Computed values

α-cristobalite SiO2(101) surface with 4.9 single silanol groups per nm², band of the Si-O stretch of OH bonded to Hf and Si (one mode per cell) at the reacting site after the step O-HfCl3* + H → O-HfCl2* + HCl (earlier: HfCl4 binds at O-H and loses Cl as HCl), 1.6 nm² cell | r2SCAN+rVV10 (remark: the product may have lower forms) | avg. bond length (stretching bonds): 1.677 angstrom | longitudinal Cartesian force constant between the bonded atoms: 18.3 eV/Å²